First-principles data

Q: What does PBE0-D3(BJ)/SMD//B3LYP-D4 with no outer waters and a literature proton hydration energy give for the aqueous-phase deprotonation step [Zr(C2H3O2)(OH)3(H2O)2] → [Zr(C2H3O2)(OH)4(H2O)]⁻ + H⁺ (ligand, in any protonation state: acetate) (remark: the same calculation in ωB97M-V/SMD missed its lab check; the method's mean absolute error on like measurements is 4.1 log units)?
A: The acid dissociation exponent at 25 °C is 9.1.

Q: What does r2SCAN give for interstitial Zn at the Ga core of the 30° Shockley partial in GaAs in F-43m (Burgers vector 1/6⟨112⟩, line along ⟨110⟩, glide plane (111), core structure: glide set, with its core atoms paired along the line, one defect per 16.0 Å of line) (remark: not checked against measurements)?
A: The Fermi level above the bulk VBM at which the defect in the bulk changes between charge states +2 and 0 is 0.55 eV.

Q: What does transition-state theory on r2SCAN+rVV10 give for the reaction Al-O + H2O → Al-OH + H-O of one molecule with one Al-O bond in amorphous phase of Al2SiO5 (at a typical 1.81 Å bond making Al–O–Al angles of 110° and 115°, target Al bonded to 4 O, leaving O to 3 Al) (remark: not checked against measurements; a learned potential made the glass; other bonds change too; includes the molecule's move from another atom, where it may react more easily; the attacked bond doesn't fully break; no tunnelling or back reaction)?
A: The lg A at 25 °C (prefactor A in s⁻¹, incl. ZPVE contribution) is 13.9, the lg A at 400 °C (prefactor A in s⁻¹, incl. ZPVE contribution) is 13.3 and the lg A at 900 °C (prefactor A in s⁻¹, incl. ZPVE contribution) is 13.2.

Task: estimate the LC-ωPBE result for a Si dangling bond (backed by three Si, a model of the Pb1 centre) near the interface of SiO2 on Si(001), model 2 (1.1 Å into the Si from interface 2, total charge 0, reaction: Si• + H2 → Si-H + H) (remark: one path at one site in one model; the released atom ends up bonded, not free; the same calculation in HSE06 missed its lab check).
Answer: ETS − EIS 1.31 eV, reverse reaction barrier 0.89 eV and reaction energy, ΔE 0.42 eV

Q: What does ωB97X-D3(BJ) give for the gas-phase insertion TiCpCl3 + SiCl2 → Ti(SiCl3)CpCl2?
A: The Ti···Cl distance for the cleaved bond in the product is 3.82 Å, the MBO(Ti···Cl) for the cleaved bond in the product is 0.04, the length of the new titanium–silicon bond in the reaction product is 2.50 Å, the product Mayer bond order for the newly created Ti–Si bond is 0.87, the length of the new silicon–chlorine bond in the reaction product is 2.06 Å and the product Mayer bond order for the newly created Si–Cl bond is 1.16.

Task: estimate the a collision-limit estimate on ωB97M-V//PBE0-D3(BJ) result for the gas-phase reaction GeMe3(SiH3) → GeMe2(SiH3) + Me (remark: not checked against measurements).
Answer: log10 k∞ (s⁻¹), upper bound, 200 °C -16.6, log10 k∞ (s⁻¹), upper bound, 300 °C -10.4 and log10 k∞ (s⁻¹), upper bound, 400 °C -6.1

Task: estimate the r2SCAN ΔSCF on r2SCAN+rVV10 geometries result for a Si atom (in C2H6Si; bonded to 2 C, and to O of the surface) of the adsorbed product of the step O-SiMe2(NMe2)* + H → O-SiMe2* + HNMe2 (earlier: SiMe2(NMe2)2 binds at O-H and loses NMe2 as HNMe2) on α-cristobalite SiO2(101) with 4.9 single silanols per nm² (coverage 0.61 per nm²) (remark: not checked against measurements; the product may have lower forms).
Answer: Si 2p3/2 core-level shift relative to Si bonded to 2 N and 2 C in gas-phase SiMe2(NMe2)2 1.04 eV, initial-state part of the Si 2p3/2 shift (relative to Si bonded to 2 N and 2 C in gaseous SiMe2(NMe2)2) 1.55 eV and final-state (screening) part of the Si 2p3/2 shift (relative to Si bonded to 2 N and 2 C in gaseous SiMe2(NMe2)2) -0.51 eV

Task: estimate the a collision-limit estimate on ωB97M(2)//PBE0-D3(BJ) result for the gas-phase reaction Ir(iPr-fmd)3 → Ir(iPr-fmd)2 + iPr-fmd (iPr-fmd: N,N'-diisopropylformamidinato) (remark: not checked against measurements).
Answer: log10 k∞ (s⁻¹), upper bound, 200 °C -10.7, log10 k∞ (s⁻¹), upper bound, 300 °C -4.9 and log10 k∞ (s⁻¹), upper bound, 400 °C -0.8